Simulation summary

r2SCAN ΔSCF on r2SCAN+rVV10 geometries run on α-cristobalite SiO2(101) with 4.9 single silanols per nm², C atom (in a molecule with no bond to the surface; bonded to 3 H and N; one of 8 alike) of intact adsorbed Zr(NMe2)4, coverage 0.61 per nm² (remark: not checked against measurements; at best metastable, as a reacted form is lower) finished: C 1s chemical shift relative to C bonded to 3 H and N in gaseous tetrakis(dimethylamido)zirconium, averaged over 8 such atoms = 0.39 eV, initial-state part of the C 1s shift (relative to C bonded to 3 H and N in gaseous Zr(NMe2)4, a mean over 8 such atoms) = 1.05 eV, final-state contribution to the C 1s core-level binding-energy shift relative to C bonded to 3 H and N in gas-phase Zr(NMe2)4, averaged over 8 such atoms = -0.66 eV
r2SCAN ΔSCF on r2SCAN+rVV10 geometries run on aminated monoclinic HfO₂(001) slab with 3.8 NH₂ and 3.8 OH per nm², both in bridge sites, C atom (in C4F5; bonded to 2 F and C; C-F 1.32 to 1.33 Å, C-C 1.34 Å) of reacted hexafluorobutadiene (split into C4F5 (on O) and F (on Hf)), coverage = 0.95/nm2 (remark: not checked against measurements; the surface is metastable, as it has a lower form; other products may be lower) finished: ΔEB(C 1s) relative to C coordinated by 2 F and one C in C₄F₆ gas = -2.91 eV, initial-state contribution to the C 1s core-level shift relative to C bonded to 2 F and C in gas-phase C₄F₆ = -1.55 eV, C 1s BE shift due to final-state effects (ref. C bound to 2 F and C in C₄F₆ vapour) = -1.36 eV
HSE06 ΔSCF on r2SCAN+rVV10 geometries run on hydroxylated α-Al₂O₃(0001) surface with 15.3 bridging OH groups per nm², C atom (in a molecule with no bond to the surface; bonded to N and 2 C; C-N 1.37 Å, C-C 1.40 to 1.41 Å) of intact adsorbed benzotriazole, coverage = 0.73/nm2 (remark: not checked against measurements) finished: core-level C 1s binding-energy shift (relative to C bonded to N and 2 C in gaseous benzotriazole, 1.38, 1.40 and 1.41 Å from its heavy neighbours) = -1.12 eV